cubic Y2O3, Cl substituting for O (Cl_{O}), ground-state configuration in each charge state | DFT-r2SCAN (remark: not checked against measurements) | ε(−1/0) − E_v 4.37 eV | pressure dependence of the (0/-1) level above E_V, d(E_T − E_V)/dP 17 meV/GPa | pressure coefficient of E_C − ε(0/-1) 10 meV/GPa
Al7BN8 (Cm), C on N's site, an ordered alloy, on the 2a site with 1 B + 3 Al neighbours at a mean 1.83 Å | G0W0@r²SCAN + r²SCAN relaxation energies (remark: an unsure finite-size correction; the host's gap may be too narrow; not converged with the cell's size; not checked against measurements) | ε(+2/+3) − E_v 1.03 eV
ordered Hf0.5Zr0.5O2 (P21, No. 4), Sb substituting for Hf (Sb_{Hf}), chemically ordered alloy | DD-RSH-CAM (remark: this method missed its lab check) | ε(−1/+1) − E_v 3.99 eV | E_c − ε(−1/+1) 2.75 eV
zincblende Si0.5Ge0.5, vacancy on the Si sublattice (V_{Si}), ordered alloy, total magnetic moment 3 μB for q = -1 and 2 μB for q = -2 | DD-r²SCAN (remark: the spin is unsure) | ε(−2/−1) − E_v 0.85 eV | E_c − ε(−2/−1) 0.25 eV
InGaZnO4 (P2/m, No. 10), vacancy–H complex (V_{Ga}–H_{i}), no cation disorder, net spin moment 0 μB in charge state 0 and 1 μB in charge state -1, charge state 0 being a metastable configuration | DFT-r2SCAN (remark: one charge is never the lowest (negative U); a lower electronic state was found; this method missed its lab check) | ε(−1/0) − E_v 0.09 eV | E_c − ε(−1/0) 1.70 eV
C (Fd-3m), As on C's site, net spin 0 μB at charge +1 and 1 μB at charge 0 | DD-r²SCAN | ε(0/+1) − E_v 5.25 eV | E_c − ε(0/+1) 0.33 eV
interstitial W inside the layer in free-standing monolayer WS2 (2H) under 2% biaxial tension | dielectric-dependent range-separated hybrid r²SCAN (remark: the same atoms are lower as another defect; such values missed their lab check) | ε(0/+1) − E_v 0.46 eV | E_c − ε(0/+1) 1.96 eV | defect level ε(+1/0) with respect to the vacuum level -5.86 eV
V_W+H_ad defect complex in freestanding 2H-WSe2 (monolayer) | r²SCAN+rVV10 (remark: such values missed their lab check) | ε(−2/−1) − E_v 1.87 eV | E_c − ε(−2/−1) -0.17 eV | defect level ε(-1/-2) with respect to the vacuum level -3.47 eV